CuMoO4 in Imma by r²SCAN+U+rVV10 → density 4.83 g/cm³, energy above competing phases 114 meV/atom